Q: What does transition-state theory on rev-vdW-DF2//r2SCAN+rVV10 give for the etch step (*Si)2(*SiH)SiF + HF(g) → (*Si)(*SiH)SiF2 + *SiH (HF breaking the Si-Si back bond; doped with As; As in place of a subsurface Si, two bonds from the site) on silicon (100) surface in the 2×1 reconstruction with one hydrogen atom at each end of every dimer (A_cell = 1.18 nm²) (remark: r2SCAN+rVV10 missed its lab check on barriers; a lower path may exist; a state is metallic, and so sensitive to the k-mesh; for very heavy doping, and the dopant's effect is uncertain by about 0.1 eV)?
A: The log₁₀ of the barrier-crossing rate (s⁻¹ per free site) from the gas phase at 25 °C and 1 Torr is -15.1, the log₁₀ of the barrier-crossing rate (s⁻¹ per free site) from the gas phase at 250 °C and 1 Torr is -7.3, the log₁₀ of the barrier-crossing rate (s⁻¹ per free site) from the gas phase at 600 °C and 1 Torr is -3.0, the log₁₀ of the surface reaction rate constant k (s⁻¹) from the adsorbed state at 25 °C is -11.2, the log₁₀ of the surface reaction rate constant k (s⁻¹) from the adsorbed state at 250 °C is -1.1 and the log₁₀ of the surface reaction rate constant k (s⁻¹) from the adsorbed state at 600 °C is 4.3.

Task: estimate the transition-state theory on r2SCAN+rVV10 result for the etch step (*N)2TiF2 + H2O(g) → (*N)TiF2(OH) + *NH (H2O breaking the Ti-N back bond; once the site has reacted with 1 HF; Ti in place of the reacting Si atom; the site also has a dative bond to *NH2) on β-Si3N4(0001) (NH2: 6.0 nm⁻², NH: 6.0 nm⁻²) (A_cell = 1.50 nm²) (remark: this method missed its lab check on barriers).
Answer: log₁₀ of the barrier-crossing rate (s⁻¹ per free site) from the gas phase at 25 °C and 1 Torr 3.0, log₁₀ of the barrier-crossing rate (s⁻¹ per free site) from the gas phase at 250 °C and 1 Torr 2.3, log₁₀ of the barrier-crossing rate (s⁻¹ per free site) from the gas phase at 600 °C and 1 Torr 2.1, log₁₀ of the surface reaction rate constant k (s⁻¹) from the adsorbed state at 25 °C 4.6, log₁₀ of the surface reaction rate constant k (s⁻¹) from the adsorbed state at 250 °C 7.4 and log₁₀ of the surface reaction rate constant k (s⁻¹) from the adsorbed state at 600 °C 8.9

Task: estimate the transition-state theory on ωB97M-V//r2SCAN+rVV10 result for the ligand transfer F* + Hhfac → hfac* + HF, which hands hfac to a top Al atom (originally bonded to 2 O and 2 F) on α-Al2O3(0001) slab with a fluorinated surface holding 10.2 F per nm² (1.37 nm² slab cell) (remark: r2SCAN+rVV10 missed its lab check on barriers; the starting site has a lower form).
Answer: log10 r (r in s⁻¹ per free site) from the gas phase at 1 Torr, 250 °C 4.3, log10 r (r in s⁻¹ per free site) from the gas phase at 1 Torr, 350 °C 3.4, log10 k (k in s⁻¹) at 150 °C, starting from the adsorbed state 5.5, log10 k (k in s⁻¹) at 250 °C, starting from the adsorbed state 6.8 and log10 k (k in s⁻¹) at 350 °C, starting from the adsorbed state 7.8

Task: estimate the transition-state theory on r2SCAN+rVV10 result for the reaction NH3(g) + C2H5* → NH2* + C2H6(g) (exchange with a surface group; the molecule's H atom bonds to the surface group's C atom, and the rest of the molecule stays on the surface) at a surface Ga atom on otherwise adsorbate-free GaN(11-20) surface (neighbouring N site occupied by H, cell area 1.14 nm²) (remark: not checked against measurements).
Answer: log10 r (r in s⁻¹ per free site), from the gas phase at 1 Torr and 700 °C 0.4, log10 r (r in s⁻¹ per free site), from the gas phase at 1 Torr and 900 °C 0.8, log10 r (r in s⁻¹ per free site), from the gas phase at 1 Torr and 1100 °C 1.1, log10 k (s⁻¹) for barrier crossing from the adsorbed state, 700 °C 4.0, log10 k (s⁻¹) for barrier crossing from the adsorbed state, 900 °C 5.5 and log10 k (s⁻¹) for barrier crossing from the adsorbed state, 1100 °C 6.6

Q: What does transition-state theory on r2SCAN+rVV10 give for the reaction O-GaEt2* + H2O → O-GaEt(OH)* + C2H6 (co-reactant's ligand exchange; following O-H* + GaEt3 → O-GaEt2* + C2H6; the grafted Ga is bonded to one O and one OH of the surface) on α-cristobalite SiO2(101) with 4.9 single silanols per nm² (1.63 nm² cell) (remark: this method missed its lab check on barriers)?
A: The log10 r (r in s⁻¹ per free site), from the gas phase at 1 Torr and 200 °C is -0.3, the log10 r (r in s⁻¹ per free site), from the gas phase at 1 Torr and 300 °C is 0.0, the log10 r (r in s⁻¹ per free site), from the gas phase at 1 Torr and 400 °C is 0.2, the log10 k (s⁻¹) for barrier crossing from the adsorbed state, 100 °C is -1.6, the log10 k (s⁻¹) for barrier crossing from the adsorbed state, 200 °C is 1.2 and the log10 k (s⁻¹) for barrier crossing from the adsorbed state, 300 °C is 3.0.

Q: What does transition-state theory on HSE06-D3(BJ)//r2SCAN+rVV10 give for the reaction Si2H6(g) → SiH3* + SiH3* (dissociative adsorption; SiH3 goes to the Ge atom and SiH3 to the Si atom) at the two atoms of one dimer (bare Ge and bare Si) on hydrogen-passivated (2×1) reconstruction of the germanium (001) surface, outside the reaction site (in-plane supercell area 2.56 nm²) (remark: r2SCAN+rVV10 missed its lab check on barriers)?
A: The log10 r (r in s⁻¹ per free site), from the gas phase at 1 Torr and 300 °C is 1.2, the log10 r (r in s⁻¹ per free site), from the gas phase at 1 Torr and 400 °C is 1.3, the log10 r (r in s⁻¹ per free site), from the gas phase at 1 Torr and 500 °C is 1.4, the log10 k (s⁻¹) for barrier crossing from the adsorbed state, 300 °C is 6.2, the log10 k (s⁻¹) for barrier crossing from the adsorbed state, 400 °C is 7.1 and the log10 k (s⁻¹) for barrier crossing from the adsorbed state, 500 °C is 7.8.

Q: What does transition-state theory on r2SCAN+rVV10 give for the reaction PH3(g) → PH2* + H* (dissociative adsorption) at the two atoms of one dimer (bare Ge and bare Ge) on clean (001) surface of germanium with 2×1 periodicity (in-plane supercell area 2.56 nm²) (remark: this method missed its lab check on barriers)?
A: The log10 r (r in s⁻¹ per free site), from the gas phase at 1 Torr and 300 °C is 3.6, the log10 r (r in s⁻¹ per free site), from the gas phase at 1 Torr and 400 °C is 3.4, the log10 r (r in s⁻¹ per free site), from the gas phase at 1 Torr and 500 °C is 3.3, the log10 k (s⁻¹) for barrier crossing from the adsorbed state, 300 °C is 5.5, the log10 k (s⁻¹) for barrier crossing from the adsorbed state, 400 °C is 6.5 and the log10 k (s⁻¹) for barrier crossing from the adsorbed state, 500 °C is 7.2.

Q: What does transition-state theory on RPBE//r2SCAN+rVV10 give for the etch step NF3(g) → F (on 3 Ag) + NF2 (near the surface, with no covalent bond to it) (NF3 breaking its N-F bond) on clean (111) surface of silver (1.15 nm² slab cell) (remark: not checked against measurements; a structure isn't fully relaxed; the path was followed in a higher electronic state)?
A: The log10 r (r in s⁻¹ per free site) from the gas phase at 1 Torr, 25 °C is -3.2, the log10 r (r in s⁻¹ per free site) from the gas phase at 1 Torr, 250 °C is -0.3 and the log10 r (r in s⁻¹ per free site) from the gas phase at 1 Torr, 600 °C is 1.5.